Simulation summary

PET-MAD-S 1.6 (machine-learned potential) run on AlB2-type zirconium diboride, uniaxially strained by -0.8% along [11-20] finished: energy relative to the unstrained cell = 0.786 meV/atom, uniaxial stress, positive in tension = -3.129 GPa
CHGNet 0.3.0 (machine-learned potential) run on CuAu-ordered AlGaAs2, uniaxially strained by -0.8% along [001] finished: energy relative to the unstrained cell = 0.120 meV/atom, uniaxial stress, positive in tension = -0.158 GPa
PET-MAD-S 1.6 (machine-learned potential) run on B1 scandium monosulfide, (111) in-plane biaxial strain of +3% finished: energy relative to the unstrained cell = 15.49 meV/atom, mean in-plane stress, positive in tension = 4.485 GPa
PET-OMAD-S+D3(BJ) (machine-learned potential) run on hexagonal H2CdO2, (0001) in-plane biaxial strain of +2% finished: energy relative to the unstrained cell = 3.275 meV/atom, mean in-plane stress, positive in tension = 2.732 GPa